bare W(110), Ti atom (in Br2Ti; bonded to 2 Br, and to 4 W of the surface) of reacted TiBr4 (split into Br2Ti (on W) and 2 × Br (on W)), coverage 0.88 per nm² / r2SCAN ΔSCF on r2SCAN+rVV10 geometries (remark: not checked against measurements; other products may be lower; less sure for a transition metal in a compound) / shift in Ti 2p3/2 core ionisation energy (binding energy plus adsorbate-free surface work function) relative to titanium attached to 4 Br in TiBr4 gas: -5.06 eV / initial-state Ti 2p3/2 binding energy shift (vs. Ti bound to 4 Br in gaseous TiBr4, work function of the adsorbate-free surface added): -1.88 eV / final-state (FS) term of the Ti 2p3/2 CLS (ref. Ti bound to 4 Br in TiBr4 gas, adsorbate-free surface WF added): -3.18 eV
gas-phase oxidative addition of PH3 at Pt(CH3)2(cod) to form PtH(CH3)2(PH2)(cod), cod: 1,5-cyclooctadiene / transition-state theory with Eckart tunneling on PBE0-D3(BJ)//ωB97X-D3(BJ) (remark: the same calculation in ωB97M-V missed its lab check on rates; may be far slower at low pressure) / log10 of the high-pressure-limit rate constant (cm³ molecule⁻¹ s⁻¹) at 100 °C: -25.8 / log10 of the high-pressure-limit rate constant (cm³ molecule⁻¹ s⁻¹) at 200 °C: -23.4 / log10 of the high-pressure-limit rate constant (cm³ molecule⁻¹ s⁻¹) at 300 °C: -21.8 / log10 of the high-pressure-limit rate constant (cm³ molecule⁻¹ s⁻¹) at 400 °C: -20.6
alpha-Al2O3 in R-3c, Mg on Al's site next to interstitial H, net spin 1 μB at charge -1 and 0 μB at charge -2, in a metastable form at charge -1 / HISS (remark: one charge is never the lowest (negative U); the pair isn't bound at some charges; from an extrapolated curve; such barriers missed their lab check, and real ones can be far lower) / classical activation energy for hole capture at charge -2, from the CC diagram: 1.26 eV
amorphous In-Ga-Zn oxide (In:Ga:Zn = 2:1:3), O atom (bonded to 4 Zn; 3.54 Å from the defect) at an O vacancy holding two H (charge +2; as one H on metal and a hydroxyl; the missing O was bonded to 3 In and 1 Zn; nearest metals In at 2.1 Å, In at 2.1 Å, Zn at 2.5 Å, In at 2.6 Å and Zn at 3.2 Å) / r²SCAN (remark: not checked against measurements; a learned potential made the glass; without the cell's charged background, about 0.2 eV higher per unit of positive charge; with the core hole its sign may differ) / initial-state O 1s binding energy relative to the average for oxygen in the defect-free film: -0.03 eV / O 1s binding energy shift without final-state effects, relative to the same atom in the absence of the defect: 0.03 eV
splitting of Ru(CO)5* into co-products Ru(CO)4* and CO* on the (0001) face of ruthenium / harmonic transition-state theory on rev-vdW-DF2 (remark: this method missed its lab check on barriers; it probably has a faster way to split) / log10 of the fraction of gas-phase collisions with the surface that lead to reaction at 300 °C: 0.0
α-cristobalite SiO2(101) with 4.9 × 10¹⁴ NH2 cm⁻², etch step (*O)3Si(NH2) + HCl(g) → (*O)3SiCl + NH3(g) (HCl replacing NH2), lateral cell size: 1.63 nm² / HSE06-D3(BJ)//r2SCAN+rVV10 with a CCSD(T) cluster correction (remark: r2SCAN+rVV10 missed its lab check on barriers; a higher saddle may lie on the way; a lower path may exist; the saddle covers only a later part of the step; the saddle covers only part of the step; the surface is metastable, as it has a lower form) / reverse activation energy relative to the adsorbed products: 1.07 eV
vapor-phase reaction of Cu(acac)2 with Al(C2H5)3 to form Cu(C2H5)(acac) and Al(C2H5)2(acac), acac: acetylacetonate / ωB97M-V//ωB97X-D3(BJ) (remark: not checked against measurements) / enthalpy change from reactants to products at 298 K: -108.4 kJ/mol / Gibbs free energy of reaction at 100 °C and 1 bar: -112.5 kJ/mol / Gibbs free energy of reaction at 200 °C and 1 bar: -113.9 kJ/mol / Gibbs free energy of reaction at 300 °C and 1 bar: -115.3 kJ/mol / Gibbs free energy of reaction at 400 °C and 1 bar: -116.8 kJ/mol
6-fold site of α-AlF3(01-12), ligand transfer F* + Zn(CH3)2 → CH3* + ZnF(CH3), which hands CH3 to a top Al atom (originally bonded to 6 F), in-plane supercell area: 1.92 nm2 / ωB97M-V//r2SCAN+rVV10 (remark: r2SCAN+rVV10 missed its lab check on barriers; a higher saddle may lie on the way; a lower path may exist; a more strongly bound state lies off this path; the barrier may be largely the molecule's release from another site; the saddle may be that of another motion) / overall barrier including desorption (largest rise from any state to a later one): 2.09 eV
Ir(CH2CHCHCH)Cp adsorbed on Ir(100) / rev-vdW-DF2 / shortest bond between an Ir atom of the adsorbate and an Ir atom of the surface: 2.67 Å / closest C(ads)–Ir(surf) contact: 2.02 Å / d_max(Ir-C) within the adsorbate: 2.27 Å / d_max(C-C) within the adsorbate: 1.48 Å
wurtzite AlN in P63mc, Fe on Al's site, charge 0, spin 5/2, about C3v symmetry, nucleus: Al with 4 N at 1.88 to 1.90 Å, 3.12 Å from the atom with the most spin, mean of 9 alike / PBEsol on HSE06 geometries (remark: the isotropic part lacks core polarization) / isotropic hyperfine parameter a for ²⁷Al: 3.96 MHz / b(²⁷Al) = (A∥ − A_iso)/2: 0.75 MHz
(10-10) surface of fluorinated wurtzite-type ZnO, 11.9 F atoms/nm², ligand transfer F* + SiHCl(CH3)2 → Cl* + SiHF(CH3)2, which hands Cl to a top Zn atom (originally bonded to 4 F and 1 O), in-plane supercell area: 1.34 nm2 / HSE06-D3(BJ)//r2SCAN+rVV10 (remark: not checked against measurements; the surface is metastable, as it has a lower form) / energy of the most strongly bound state found relative to the separated reactants: -1.62 eV / reaction energy from the most stable bound state found to the separated products: 0.67 eV
hafnium oxide in Pca21, silicon incorporated on the hafnium sublattice next to zirconium incorporated on the hafnium sublattice, charge -1, C1 symmetry, local vibrational mode: the only one, mainly a stretch of O-Si / r²SCAN (remark: may lie within the host's longitudinal optical band) / squared amplitude of the normalised mass-weighted eigenvector on one O atom at a distance of 1.68 Å from the defect Si: 0.62 / proportion of the vibrational mode's kinetic energy localised on the silicon of the defect: 0.19
4H-silicon carbide in P63mc, scandium incorporated on the silicon sublattice next to interstitial fluorine, 4H polytype, charge -1, spin 1/2, on the quasi-cubic site of Si, about C1 symmetry, nucleus: Si with 4 C at 1.87 to 1.91 Å, 1.89 Å from the atom with the most spin / r2SCAN on HSE06 geometries (remark: this charge is never the stable one; the isotropic part lacks core polarization) / isotropic ²⁹Si hyperfine parameter A_iso: 25.9 MHz / anisotropic HF interaction constant b for ²⁹Si (defined by A∥ = a + 2b): 0.75 MHz
the reaction H2* → 2 H* on Al/Co-terminated CoAl(110) precovered with 7.7 Cl per nm², 0.91 nm² cell / harmonic transition-state theory on optB88-vdW//rev-vdW-DF2 (remark: the same calculation in rev-vdW-DF2 missed its lab check on clean surfaces' barriers; the program warned about an electronic state) / 300 °C reverse rate constant per site at unit coverages, log10(k/s⁻¹): -4.4 / log10 of the reactive sticking coefficient at 300 °C, neglecting site blocking by the layer: -12.3
the aqueous oxidation of the Ge-Si bond of GeH2(SiH3)-SiH3 (a cluster model of SiGe) by H2O2, no further explicit waters, etchant at 1 mol/L, one-step oxidation / B3LYP-D4/C-PCM (remark: this method missed its lab check; ωB97M-V's barriers for Ge and SiGe are far above those from measured etch rates) / free energy difference at 25 °C between the two points that fix the ωB97M-V barrier (upper minus lower): 166.9 kJ/mol
short-circuited NiAl(001)/Zn0.67Mg0.33O(0001)/NiAl(001) capacitor with a wurtzite film and Al-terminated electrodes, 8 cation monolayers (ML), ordered zigzag-chain arrangement of the rarer cation, CsCl-type NiAl lattice-matched to the film by strain, one domain / LDA on r2SCAN+rVV10 geometries (remark: the same calculation in r2SCAN+rVV10 missed its lab check; an interface reacted; sensitive to the k-mesh; carriers spilled into the film in r2SCAN+rVV10, so barriers and fields reflect a pinned band edge, not the interface; includes any change in the interface's bonding) / change in electron Schottky barrier height on polarization reversal (P away from minus toward the electrode): -0.30 eV